Calculated properties

cubic Ag3TaTe4 [#215]
functional: r²SCAN
electron band mass: 1.06 m0

tetragonal Zn2GeSiP4 [#121]
functional: HSE06
electron band mass: 0.20 m0

tetragonal MgZnSn2As4 [#82]
functional: HSE12s+SOC
electron band mass: 0.07 m0

monoclinic Al4BNPAs3 [#8]
functional: TASK
electron band mass: 0.46 m0

rhombohedral KBiSSe [#160]
functional: LDA
electron band mass: 0.19 m0

triclinic InBi2AsTa4O16 [#1]
functional: rVV10
remark: doubtful
electron band mass: 2.27 m0

Ag2TiF6 [P-31m]
functional: r²SCAN
remark: doubtful
electron band mass: 1.15 m0

tetragonal Sr4Sb2O [#107]
functional: PBEsol+D3
remark: doubtful
electron band mass: 0.18 m0

tetragonal RbK2TaSe4 [#121]
functional: AM05
electron band mass: 1.02 m0

triclinic Se4I4BrCl3 [#1]
functional: HSE06+D3(BJ)
remark: doubtful
electron band mass: 0.87 m0

cubic KSrHgSb [#216]
functional: WC
remark: doubtful
electron band mass: 0.19 m0

monoclinic Li2Pb2Se3 [#12]
functional: MN15-L
electron band mass: 0.28 m0